DFT results

With r2SCAN on r2SCAN+rVV10 geometries, we obtain for a surface Al atom (bonded to 6 Ru and 2 Al, and to O of the adsorbate; 0.1 Å above the adsorbate-free surface's top heavy atom) beside intact adsorbed AlMe2(OiPr) on bare, unpassivated (110) RuAl (coverage 1.00 per nm²) (remark: at best metastable, as a reacted form is lower) a Bader charge of Al (ground state) of 1.96 e and a Bader charge of Al (with the core hole, counting its charge) of 0.68 e.
Calculations on an aluminum–oxygen divacancy (Vac(Al)–Vac(O)) in α-alumina (space group R-3c, No. 167) (charge -1) with r2SCAN yield a Bader charge of Al (one atom 3.4 Å from the defect's centre) of 2.51 e.
Calculations on a lithium substitutional on aluminum in wurtzite aluminum nitride (space group P6_3mc, No. 186) (charge -2, atom: Al with 4 N at 1.81 to 1.91 Å, 3.1 Å from the defect) with r2SCAN yield a Bader charge of Al (ground state) of 2.40 e and a change in the Bader charge of Al (from the perfect crystal) of 0.00 e.
With r2SCAN on r2SCAN+rVV10 geometries, we obtain for a surface Al atom (bonded to 6 Ni and 4 Al, and to Cl of the adsorbate; level with the adsorbate-free surface's top heavy atom; one of 2 alike) beside reacted SOCl2 (split into OS (on Al and Ni) and 2 × Cl (on Al and Ni)) on bare, unpassivated (110) NiAl (coverage 1.08 per nm²) (remark: other products may be lower) a Bader charge of Al (ground state) of 1.68 e, a Bader charge of Al (with the core hole, counting its charge) of 0.16 e and a range of the initial-state Al 2p3/2 shifts over the like atoms (highest less lowest) of 0.24 eV.